DFT results

chalcopyrite AgInSe2 [I-42d], +0.5% biaxial strain in the (110) plane; r2SCAN meta-GGA; elastic strain energy 0.311 meV/atom; half-trace of the in-plane stress tensor (compression negative) 0.353 GPa
Sc2GaAlN4 [No. 82], +2.4% (001) biaxial strain, out-of-plane dimension fixed; r2SCAN meta-GGA; elastic strain energy 15.57 meV/atom; half-trace of the in-plane stress tensor (compression negative) 8.112 GPa
M-yttrium orthotantalate [No. 15], under uniaxial strain of +3% in the [100] direction, other dimensions fixed; PET-OMAD-S (machine-learned potential); elastic strain energy 8.839 meV/atom; uniaxial stress σ (positive in tension) 7.401 GPa
HfZrPtSe6 [P3m1], +1% biaxial strain in the (0001) plane, other dimensions held; rVV10; elastic strain energy 2.226 meV/atom; half-trace of the in-plane stress tensor (compression negative) 1.423 GPa
Hg4ZnS5 [I-4m2], +1% uniaxial strain along [100]; vdW-DF-cx; elastic strain energy 0.305 meV/atom; uniaxial stress σ (positive in tension) 0.411 GPa
B2AsSb [No. 115], -1.5% strain applied along the [001] axis; DFT (PBEsol); elastic strain energy 2.225 meV/atom; uniaxial stress σ (positive in tension) -2.966 GPa
SrTiO3 [R-3], +3% biaxial strain in the (10-10) plane; r2SCAN meta-GGA; elastic strain energy 14.92 meV/atom; half-trace of the in-plane stress tensor (compression negative) 5.819 GPa
γ-trigermanium tetranitride [No. 227], -1.5% strain applied along the [111] axis; PBEsol+D3(BJ); elastic strain energy 3.814 meV/atom; uniaxial stress σ (positive in tension) -8.065 GPa
MgLaCuP2 [No. 156], -2.4% (11-20) biaxial strain, out-of-plane dimension fixed; DFT-LDA; elastic strain energy 15.90 meV/atom; half-trace of the in-plane stress tensor (compression negative) -5.676 GPa
AlBN2 [No. 115], -3% strain applied along the [100] axis; r2SCAN meta-GGA; elastic strain energy 13.66 meV/atom; uniaxial stress σ (positive in tension) -18.23 GPa
Mg2HgZn2Se5 [No. 160], under uniaxial strain of +3% in the [11-20] direction, other dimensions fixed; r2SCAN meta-GGA; elastic strain energy 5.851 meV/atom; uniaxial stress σ (positive in tension) 2.405 GPa
wurtzite aluminium nitride [No. 186], (11-20) in-plane biaxial strain of -2.4%; MEAM (force field); elastic strain energy 6.885 meV/atom; half-trace of the in-plane stress tensor (compression negative) -3.916 GPa
ScRh2NiB [No. 123], (110) in-plane biaxial strain of -3%; MACE-MPA-0 (machine-learned potential); elastic strain energy 19.72 meV/atom; half-trace of the in-plane stress tensor (compression negative) -8.004 GPa
Zr2SSe2Te [No. 6], +2.4% strain applied along the [001] axis; r²SCAN+D3(BJ); elastic strain energy 4.705 meV/atom; uniaxial stress σ (positive in tension) 2.348 GPa
ferroelectric orthorhombic hafnium(IV) oxide, (001) in-plane biaxial strain of -3%; PET-OMAD-S (machine-learned potential); elastic strain energy 31.17 meV/atom; half-trace of the in-plane stress tensor (compression negative) -15.89 GPa
stannite-type AZTS, +1.5% (001) biaxial strain, out-of-plane dimension fixed; r2SCAN meta-GGA; elastic strain energy 3.960 meV/atom; half-trace of the in-plane stress tensor (compression negative) 1.788 GPa
moissanite-6H (carborundum), (10-10) in-plane biaxial strain of -1%; PBEsol+D3(BJ); elastic strain energy 3.715 meV/atom; half-trace of the in-plane stress tensor (compression negative) -5.792 GPa
YInAl2N4 [No. 82], (001) in-plane biaxial strain of +4.5%; PET-OMAD-S+D3(BJ) (machine-learned potential); elastic strain energy 13.10 meV/atom; half-trace of the in-plane stress tensor (compression negative) 2.842 GPa
rhombohedral tetraaluminium tricarbide, under uniaxial strain of -4.5% in the [1-100] direction, other dimensions fixed; optB88-vdW; elastic strain energy 26.05 meV/atom; uniaxial stress σ (positive in tension) -16.53 GPa
HgZnCdSe3 [Cc], +2% uniaxial strain along [010], other dimensions held; PET-OMat-S (machine-learned potential); elastic strain energy 2.668 meV/atom; uniaxial stress σ (positive in tension) 1.497 GPa
InAl4SbAs4 [No. 160], (11-20) in-plane biaxial strain of -0.5%; r2SCAN meta-GGA; elastic strain energy 0.556 meV/atom; half-trace of the in-plane stress tensor (compression negative) -0.709 GPa
fcc iridium, (111) in-plane biaxial strain of +0.8%; PET-OMAD-S (machine-learned potential); elastic strain energy 4.693 meV/atom; half-trace of the in-plane stress tensor (compression negative) 6.542 GPa
ScZn2SbO6 [No. 146], +1.2% strain applied along the [0001] axis; DFT-LDA; elastic strain energy 0.925 meV/atom; uniaxial stress σ (positive in tension) 2.313 GPa
W5Ag [No. 65], (001) in-plane biaxial strain of +1%; EAM (force field); elastic strain energy 4.477 meV/atom; half-trace of the in-plane stress tensor (compression negative) 4.285 GPa
ReB2 [R-3m], -1.6% biaxial strain in the (10-10) plane; PET-OMAD-S (machine-learned potential); elastic strain energy 10.13 meV/atom; half-trace of the in-plane stress tensor (compression negative) -11.48 GPa
BSi2As [No. 122], +1.5% (001) biaxial strain, out-of-plane dimension fixed; r2SCAN meta-GGA; elastic strain energy 6.133 meV/atom; half-trace of the in-plane stress tensor (compression negative) 3.902 GPa
Na2Pd3O4 [No. 71], -2% strain applied along the [001] axis; r²SCAN+D3(BJ); elastic strain energy 1.914 meV/atom; uniaxial stress σ (positive in tension) -2.604 GPa
laitakarite (Bi4Se3), (0001) in-plane biaxial strain of +1%; SevenNet-0+D3(BJ) (machine-learned potential); elastic strain energy 0.637 meV/atom; half-trace of the in-plane stress tensor (compression negative) 0.332 GPa
kawazulite (Bi2Te2Se), -3% strain applied along the [1-100] axis; rVV10; elastic strain energy 4.852 meV/atom; uniaxial stress σ (positive in tension) -1.507 GPa
YBS3 [No. 12], (001) in-plane biaxial strain of +2.25%; DFT (PBEsol); elastic strain energy 7.307 meV/atom; half-trace of the in-plane stress tensor (compression negative) 2.969 GPa
InAlBP3 [No. 8], -1.2% strain applied along the [010] axis; r2SCAN meta-GGA; elastic strain energy 1.272 meV/atom; uniaxial stress σ (positive in tension) -1.792 GPa
ordered Hg0.25Cd0.75O [No. 47], +3% strain applied along the [010] axis; r²SCAN+D3(BJ)+SOC; elastic strain energy 3.885 meV/atom; uniaxial stress σ (positive in tension) 3.147 GPa